Calculated properties

1. W2Mo2S7Se [P3m1], at 1 GPa: rev-vdW-DF2 mean atomic volume 17.9 Å3/atom
2. Co₃NiCu₂ [Cm, #8]: MACE-MPA-0 (machine-learned potential) mean atomic volume 11.3 Å3/atom